Q: What does r²SCAN+rVV10 give for LuYCl6 in C2?
A: The volume is 29.1 Å³ per atom.

Task: estimate the optB88-vdW result for Li2TcI6 in C2/m, No. 12.
Answer: net magnetization 0.00 Bohr magnetons per atom